Compound  Symmetry  Case  Method  Remark  Result
ilmenite-type magnesium metagermanate  R-3  -1% uniaxial strain parallel to [0001]  PET-OMAD-S (machine-learned potential)  -  strain energy 0.729 meV per atom; longitudinal stress in uniaxial tension (+) or compression (−) -2.402 GPa
UNi5  F-43m  +1.5% biaxial strain in the (111) plane  r2SCAN+SOC  -  strain energy 5.641 meV per atom; average in-plane normal stress (+ tensile, − compressive) 4.785 GPa
In5GaSb5As  P3m1  +1.5% biaxial strain in the (0001) plane, other dimensions held  PBEsol  -  strain energy 4.750 meV per atom; average in-plane normal stress (+ tensile, − compressive) 1.519 GPa
Ni<sub>3</sub>Co<sub>3</sub>W<sub>2</sub>  R32  +2.25% biaxial strain parallel to (0001), zero out-of-plane strain  r2SCAN  doubtful  strain energy 22.01 meV per atom
inverse Heusler Ti2FeGa  F-43m  +2.4% uniaxial strain along [111]  PET-OMat-S (machine-learned potential)  -  strain energy 3.789 meV per atom; longitudinal stress in uniaxial tension (+) or compression (−) 3.476 GPa
MoW<sub>2</sub>Se<sub>6</sub>  P-6m2  +0.75% (0001) biaxial strain  PET-MAD-S 1.6+D3(BJ) (machine-learned potential)  -  strain energy 1.524 meV per atom; average in-plane normal stress (+ tensile, − compressive) 1.508 GPa
ordered Ta<sub>1.5</sub>Nb<sub>0.5</sub>O<sub>5</sub>  P1  -1.5% uniaxial strain parallel to [100]  PET-OMat-S+D3(BJ) (machine-learned potential)  -  strain energy 1.292 meV per atom; longitudinal stress in uniaxial tension (+) or compression (−) -2.315 GPa
AlCr<sub>4</sub>Mo  F-43m  +0.75% uniaxial strain parallel to [110]  PET-OMAD-S (machine-learned potential)  -  strain energy 0.451 meV per atom; longitudinal stress in uniaxial tension (+) or compression (−) 1.633 GPa
chalcopyrite silver indium sulfide  -  +2.25% biaxial strain parallel to (001), zero out-of-plane strain  PBEsol  -  strain energy 9.336 meV per atom; average in-plane normal stress (+ tensile, − compressive) 2.661 GPa
lead dioxide  I4<sub>1</sub>/amd  +3% (100) biaxial strain  r2SCAN  -  strain energy 16.36 meV per atom; average in-plane normal stress (+ tensile, − compressive) 5.070 GPa
GaInCo<sub>2</sub>Ir<sub>2</sub>Hf<sub>2</sub>  P-4m2  +1% (001) biaxial strain  PET-OMat-S (machine-learned potential)  -  strain energy 2.400 meV per atom; average in-plane normal stress (+ tensile, − compressive) 2.468 GPa
Sb<sub>8</sub>Se<sub>5</sub>STe<sub>6</sub>  Cm  uniaxial strain ∥ [100]: +3%, transverse dimensions constant  MACE-MPA-0+D3(BJ) (machine-learned potential)  -  strain energy 3.011 meV per atom; longitudinal stress in uniaxial tension (+) or compression (−) 1.049 GPa